Computed values

Compound, Symmetry, System, Functional, Remark, Result
tetragonal MoVFeAl, "P4mm, #99", -, SevenNet-0 (machine-learned potential), -, bulk modulus 150 GPa
rhombohedral Pb₃Zn₂Se₅, "R3m, #160", +1% biaxial strain in the (0001) plane, vdW-DF, -, calculated band gap 0.9 eV
tetragonal ordered AlP₀.₈Sb₀.₂, "I-4m2, #119", -, DFT (PBEsol), without LO-TO splitting, top optical phonon 450 cm-1
hexagonal InTa₃B₈, "P6/mmm, #191", -, PET-OMat-S (machine-learned potential), without LO-TO splitting, top optical phonon 811 cm-1
rhombohedral lanthanum gallium oxide, -, -, hybrid DFT (HSE06), -, energy of formation -2.8 eV/atom
Hf2ZrSSe5, Cm, -, PET-OMAD-S+D3(BJ) (machine-learned potential), -, energy of formation -1.4 eV/atom
Mo3Ni2, C2/m, -, SevenNet-l3i5 (machine-learned potential), without LO-TO splitting, top optical phonon 223 cm-1
tetragonal V₄ReCu₃As₄, "I4mm, #107", -, DFT (PBEsol), -, bulk modulus 158 GPa